| compound | symmetry | case | experiment | functional | result |
|---|---|---|---|---|---|
| orthorhombic Bi2Se3 | - | temperature: 300, bands: hse06, carriers: electrons, doping: 19 | Bi2Se3 (tetradymite, R-3m): band gap = 0.27 eV (298 K) | derived from HSE06 and from r2SCAN's bands fitted to HSE06's (with spin-orbit coupling) | bandgap calculated with spin–orbit coupling (SOC) 1.00 eV |
| collapsed tetragonal CaFe2As2 | - | - | - | PBEsol | mass per unit volume 6.36 g/cc; density of states at the Fermi energy 0.44 per eV per atom |
| NaInTi2O6 | Pmn2_1, orthorhombic | - | - | r²SCAN | formation enthalpy -2.7 eV atom⁻¹ |
| Ag2O3 | Fdd2, orthorhombic | - | - | r²SCAN | net magnetization 0.0 μB per atom |
| MgZnTe2 | Pmn2_1, orthorhombic | - | - | r2SCAN+rVV10 | formation enthalpy -0.8 eV atom⁻¹ |
| Ca2ZnGa3 | P6/mmm, hexagonal | - | - | r²SCAN | bandwidth of hyperbolic dispersion 0.35 eV; C* (CIE L*C*h) 17; CIE L* 86; a* value -2; b* color value (+ yellow, − blue) 17; lowest principal plasma energy 3.28 eV |
| HgBr | I4/mmm, tetragonal | - | - | HSE06 | calculated energy gap 2.6 eV |
| Y2CI2 | R-3m, rhombohedral | - | - | rev-vdW-DF2 | volume per atom 27 Å³/atom |